First-principles data

compound; space group; case; method; remark; highest phonon wavenumber at q = 0 (without LO–TO splitting) [cm⁻¹]
CV2; P-3m1; +2.4% uniaxial deformation along [11-20], cell otherwise fixed; GGA-PBEsol; without LO-TO splitting; 704